First-principles data

Q: What does a dielectric-dependent hybrid with spin–orbit coupling give for β-Al0.5Ga1.5O3/β-Al0.25In0.25Ga1.5O3 on β-Al0.25In0.25Ga1.5O3(−201)?
A: The electron barrier from the first layer into the second is -0.217 eV, the calculated first layer's gap is 5.219 eV and the calculated second layer's gap is 4.949 eV.

Q: What does r²SCAN+rVV10 give for orthorhombic YF3(010) on top of monoclinic HfS3(001)?
A: The work of separation is 0.28 J/m², the shortest distance across is 2.93 Å and the interface dipole is 0.35 eV.

Q: What does DFT-r2SCAN give for Ti3AlC2 on a diamond(111) substrate?
A: The interface energy is -0.01 J/m².

Q: What does r²SCAN+rVV10 with HSE06 band edges give for the 3C-Ag(111)/α-CaF2(111) contact (remark: this method failed a lab check: a barrier's change between two metals on one substrate)?
A: The electron barrier is 3.64 eV and the hole barrier is 5.85 eV.

Q: What does r²SCAN+rVV10 with HSE06 band edges give for WSSe on Mo0.5W0.5S2 (remark: this method failed a lab check: barrier for holes)?
A: The hole barrier from the lower sheet into the upper is -0.794 eV.

Q: What does a dielectric-dependent hybrid with spin–orbit coupling give for the Y0.5La0.5ScO3–Ag0.5K0.5TaO3 heterointerface, pseudomorphic on Ag0.5K0.5TaO3(001)?
A: The hole barrier from the first layer into the second is -0.311 eV, the calculated first layer's gap is 6.346 eV and the calculated second layer's gap is 3.584 eV.

Q: What does DFT-r2SCAN give for largely disordered BaRu on amorphous Al2O3 with 2 O/nm² between them (remark: a learned potential made the glass; this method failed its lab check)?
A: The effective work function is 2.910 eV.

Task: estimate the r²SCAN+rVV10 result for orthorhombic FeAl3Si2(001) on top of hexagonal NbN(10-12).
Answer: work of separation 3.87 J/m², shortest distance across 2.11 Å and contact potential 0.71 eV

Q: What does r²SCAN with hybrid band edges give for an a-Mg2Y2O5 gate dielectric on GaN (remark: a learned potential made the glass; this method failed a lab check: barrier for electrons)?
A: The electron barrier is 1.231 eV.

Task: estimate the HSE06 with spin–orbit coupling result for the ZnSe–Mg0.75Cd0.25S heterointerface, pseudomorphic on ZnSe(001).
Answer: electron barrier from the first layer into the second 0.103 eV, hole barrier from the first layer into the second 1.277 eV, calculated first layer's gap 2.323 eV and calculated second layer's gap 3.704 eV

Q: What does r²SCAN+rVV10 give for orthorhombic Sr2SnS4(100) on top of tetragonal GeO2(100)?
A: The work of separation is 0.31 J/m², the shortest distance across is 2.62 Å and the interface dipole is -0.67 eV.

Task: estimate the r²SCAN+rVV10 result for cubic MgPd(110) on top of trigonal Si3N4(10-10).
Answer: shortest distance across 1.99 Å and interface dipole -1.15 eV

Q: What does r²SCAN+rVV10 with HSE06 band edges give for the 2D heterostructure ZnPS3/arsenene?
A: The electron barrier from the lower sheet into the upper is 0.165 eV.

Task: estimate the r²SCAN with HSE06 band edges result for Cd3Mg/a-ZrO2 (remark: a learned potential made the glass; doubtful).
Answer: hole barrier 4.268 eV

Q: What does r²SCAN+rVV10 give for PtTeS on Bi2Te2Se?
A: The binding energy is 15.43 meV/Å², the spacing is 3.341 Å and the interface dipole is 0.357 eV.

Q: What does DFT-r2SCAN give for RhBi on SiGe(110)?
A: The interface energy is -0.64 J/m².